Simulation summary

When In4SiS4 [Cc] is calculated with r²SCAN+rVV10, the bulk modulus is 24 GPa. We ran r²SCAN on CuMnOSe [P4/nmm] and found that its bulk modulus is 50 GPa. We ran r²SCAN on La10In3Sn3 [P-62m, hexagonal] and found that its bulk modulus is 44 GPa. We ran r²SCAN on L21 Ru2NbAl and found that its bulk modulus is 248 GPa. We ran r²SCAN on LaNiRhGaSb [P4/nmm, tetragonal] and found that its bulk modulus is 118 GPa. We ran r²SCAN on Y5CuAg4 [P4/mmm, tetragonal] and found that its bulk modulus is 73 GPa. We ran r²SCAN on hcp Tl and found that its bulk modulus is 32 GPa. Experiment gives it a bulk modulus of 35.9 GPa (298 K, isothermal). When SrMoO3(HAsO4)·H2O [C2/c, monoclinic] is calculated with r²SCAN, the bulk modulus is 43 GPa. We ran r²SCAN on ScMgHfAg [P4mm, tetragonal] and found that its bulk modulus is 74 GPa. We ran r²SCAN+rVV10 on Y6Bi5Sb [C2/m, monoclinic] and found that its bulk modulus is 61 GPa. We ran r²SCAN+U on La2NiRhO6 [C2/m, monoclinic] and found that its bulk modulus is 172 GPa. We ran r²SCAN on BaNd2FeS5 [I4/mcm, tetragonal] and found that its bulk modulus is 67 GPa. When Cu3O4 [Ibam, orthorhombic] is calculated with r²SCAN, the bulk modulus is 90 GPa. We ran r²SCAN on Rh5ZnIn4 [P4/mmm, tetragonal] and found that its bulk modulus is 177 GPa. When C8H8HgN4S2 [Fdd2] is calculated with r²SCAN+rVV10, the bulk modulus is 16 GPa. We ran r²SCAN on Sc4Co3Pd [P4/mmm, tetragonal] and found that its bulk modulus is 104 GPa. When YIr6Si4 [P-6m2, hexagonal] is calculated with r²SCAN, the bulk modulus is 260 GPa. We ran r²SCAN on CaAl2Si2 [P63/mmc, hexagonal] and found that its bulk modulus is 65 GPa. We ran r²SCAN on Dy3Ni13B2 [P6/mmm, hexagonal] and found that its bulk modulus is 172 GPa. We ran r²SCAN on Y2RhSe [Cmcm, orthorhombic] and found that its bulk modulus is 86 GPa. We ran r²SCAN on Ag3Bi7S12 [C2/m, monoclinic] and found that its bulk modulus is 43 GPa. We ran r²SCAN on Ta4GaAlC2 [P-6m2, hexagonal] and found that its bulk modulus is 210 GPa. When LiBeAs [P4/nmm, tetragonal] is calculated with r²SCAN, the bulk modulus is 57 GPa. We ran r²SCAN on Au2Sn3 [P63/mmc, hexagonal] and found that its bulk modulus is 79 GPa.